Simulation summary

Task: estimate the rev-vdW-DF2 result for CH$_{3}$Br on the Sc/Si-terminated ScSi(010) surface (c < a < b setting) (remark: this method missed its lab check on binding energies).
Answer: harmonic free energy of adsorption at 10 Pa (200 °C) 0.36 eV, harmonic free energy of adsorption at 10 Pa (300 °C) 0.57 eV and harmonic free energy of adsorption at 10 Pa (400 °C) 0.78 eV